## CoPt$_2$Cu$_2$ (P$\bar{3}$m1), -1.2% uniaxial strain parallel to [0001]
OFR2 results
mean density of states in a window of roughly ±0.2 eV centred on E$_F$: 0.761 states/eV per atom
DOS spin polarization near E$_F$: -51.86 %
maximum spin magnetic moment on a single atom: 1.890 Bohr magnetons

## Na2PbSnO4 (P-6m2)
LDA results
mean density of states in a window of roughly ±0.2 eV centred on E$_F$: 0.096 states/eV per atom

## Co$_3$Pd (P6$_3$/mmc), FM
MS2 results
mean density of states in a window of roughly ±0.2 eV centred on E$_F$: 0.702 states/eV per atom
DOS spin polarization near E$_F$: -59.44 %
maximum spin magnetic moment on a single atom: 1.969 Bohr magnetons

## Rb$_2$HgF$_6$ (Fm$\bar{3}$m), same cell size and shape as Cs$_2$HgF$_6$
r²SCAN results
mean density of states in a window of roughly ±0.2 eV centred on E$_F$: 1.104 states/eV per atom

## SnTe$_2$ (P6$_3$mc)
rev-vdW-DF2 results
mean density of states in a window of roughly ±0.2 eV centred on E$_F$: 0.534 states/eV per atom

## Pd6SbTe2 (I4mm), +1% biaxial strain in the (001) plane, other dimensions held
r²SCAN results
mean density of states in a window of roughly ±0.2 eV centred on E$_F$: 0.475 states/eV per atom
energy difference ΔE with respect to the unstrained lattice: 2.262 meV/atom
⟨σ$_∥$⟩ (tension positive): 1.916 GPa

## CoAg (P4/nmm), same cell size and shape as CoPt
HSE06 results
mean density of states in a window of roughly ±0.2 eV centred on E$_F$: 0.388 states/eV per atom
DOS spin polarization near E$_F$: -50.64 %
maximum spin magnetic moment on a single atom: 2.094 Bohr magnetons

## Ti$_5$WRu$_4$ (P4/mmm)
r²SCAN results
mean density of states in a window of roughly ±0.2 eV centred on E$_F$: 0.406 states/eV per atom

## TiVAs (P$\bar{6}$2m)
PBEsol results
mean density of states in a window of roughly ±0.2 eV centred on E$_F$: 0.880 states/eV per atom
DOS spin polarization near E$_F$: -36.28 %
maximum spin magnetic moment on a single atom: 0.919 Bohr magnetons

## MnFe$_5$PtCo (Amm2)
PBEsol results
mean density of states in a window of roughly ±0.2 eV centred on E$_F$: 0.789 states/eV per atom
DOS spin polarization near E$_F$: 8.11 %
maximum spin magnetic moment on a single atom: 2.860 Bohr magnetons

## Ag$_2$Cu$_2$Al (Imm2)
PBEsol results
mean density of states in a window of roughly ±0.2 eV centred on E$_F$: 0.267 states/eV per atom

## Sc2Ag5 (I4/mmm)
AM05 results
mean density of states in a window of roughly ±0.2 eV centred on E$_F$: 1.009 states/eV per atom